{"compound": "surface-bound SiF₃N(CH₃)₂ on silicon-terminated C54-TiSi₂(111)", "method": "detailed balance with unit sticking on r²SCAN+rVV10//rev-vdW-DF2", "remark": "the same calculation in rev-vdW-DF2 missed its lab check on binding energies", "log10(k_des/s⁻¹) at 200 °C": 11.8, "log10(k_des/s⁻¹) at 300 °C": 12.6, "log10(k_des/s⁻¹) at 400 °C": 13.2}
{"compound": "cyclo[CH2CH2CH2CHCH] adsorbed on Si-terminated ZrSi2(021) (axes c < a < b)", "method": "detailed balance with unit sticking on r²SCAN+rVV10//rev-vdW-DF2", "remark": "the same calculation in rev-vdW-DF2 missed its lab check on binding energies", "log10(k_des/s⁻¹) at 200 °C": 2.6, "log10(k_des/s⁻¹) at 300 °C": 5.3, "log10(k_des/s⁻¹) at 400 °C": 7.2}
{"compound": "[Al(N(CH₃)₂)2Cl] adsorbed on the RhAl(110) slab with both Al and Rh in its terminating layer", "method": "detailed balance with unit sticking on RPBE//rev-vdW-DF2", "remark": "the same calculation in rev-vdW-DF2 missed its lab check on binding energies", "log10(k_des/s⁻¹) at 200 °C": 8.7, "log10(k_des/s⁻¹) at 300 °C": 10.6, "log10(k_des/s⁻¹) at 400 °C": 11.9}
{"compound": "BHCl₂ adsorbed on the Ru(0001) surface", "method": "detailed balance with unit sticking on r²SCAN+rVV10//rev-vdW-DF2", "remark": "the same calculation in rev-vdW-DF2 missed its lab check on binding energies", "log10(k_des/s⁻¹) at 200 °C": -9.6, "log10(k_des/s⁻¹) at 300 °C": -5.0, "log10(k_des/s⁻¹) at 400 °C": -1.8}
{"compound": "HCl adspecies on the Si termination of CoSi₂(111)", "method": "detailed balance with unit sticking on r²SCAN+rVV10//rev-vdW-DF2", "remark": "the same calculation in rev-vdW-DF2 missed its lab check on binding energies", "log10(k_des/s⁻¹) at 200 °C": 12.0, "log10(k_des/s⁻¹) at 300 °C": 12.3, "log10(k_des/s⁻¹) at 400 °C": 12.5}
{"compound": "Al(CH3CH(CH2)CH3)2F adsorbed on Al-terminated Al3Ta(110)", "method": "detailed balance with unit sticking on r²SCAN+rVV10//rev-vdW-DF2", "remark": "the same calculation in rev-vdW-DF2 missed its lab check on binding energies", "log10(k_des/s⁻¹) at 200 °C": -3.3, "log10(k_des/s⁻¹) at 300 °C": 0.6, "log10(k_des/s⁻¹) at 400 °C": 3.4}
{"compound": "HN(CH3)2 adsorbed on Mo(111)", "method": "detailed balance with unit sticking on r²SCAN+rVV10//rev-vdW-DF2", "remark": "the same calculation in rev-vdW-DF2 missed its lab check on binding energies", "log10(k_des/s⁻¹) at 200 °C": 1.7, "log10(k_des/s⁻¹) at 300 °C": 4.2, "log10(k_des/s⁻¹) at 400 °C": 5.9}
{"compound": "CH₃CH₂CH₃ adsorbed on the Cu(111) surface", "method": "detailed balance with unit sticking on r²SCAN+rVV10//rev-vdW-DF2", "remark": "the same calculation in rev-vdW-DF2 missed its lab check on binding energies", "log10(k_des/s⁻¹) at 200 °C": 11.0, "log10(k_des/s⁻¹) at 300 °C": 11.6, "log10(k_des/s⁻¹) at 400 °C": 12.0}
{"compound": "CH3Cl adsorbed on W(110)", "method": "detailed balance with unit sticking on r²SCAN+rVV10//rev-vdW-DF2", "remark": "the same calculation in rev-vdW-DF2 missed its lab check on binding energies", "log10(k_des/s⁻¹) at 200 °C": 7.5, "log10(k_des/s⁻¹) at 300 °C": 8.7, "log10(k_des/s⁻¹) at 400 °C": 9.6}
{"compound": "CH₂F₂ adsorbed on the Rh(111) surface", "method": "detailed balance with unit sticking on optB88-vdW//rev-vdW-DF2", "remark": "the same calculation in rev-vdW-DF2 missed its lab check on binding energies", "log10(k_des/s⁻¹) at 200 °C": 12.2, "log10(k_des/s⁻¹) at 300 °C": 12.5, "log10(k_des/s⁻¹) at 400 °C": 12.7}
{"compound": "TiBr3 adsorbed on Al-terminated γ-TiAl(110)", "method": "detailed balance with unit sticking on RPBE//rev-vdW-DF2", "remark": "the same calculation in rev-vdW-DF2 missed its lab check on binding energies; may include the slab's own magnetism", "log10(k_des/s⁻¹) at 200 °C": -0.6, "log10(k_des/s⁻¹) at 300 °C": 2.5, "log10(k_des/s⁻¹) at 400 °C": 4.7}
{"compound": "AlH2(EtCp) adsorbed on Al/Co-terminated CoAl(110)", "method": "detailed balance with unit sticking on rev-vdW-DF2", "remark": "this method missed its lab check on binding energies; some starts fell apart, so it may be short-lived", "log10(k_des/s⁻¹) at 200 °C": -22.0, "log10(k_des/s⁻¹) at 300 °C": -14.7, "log10(k_des/s⁻¹) at 400 °C": -9.6}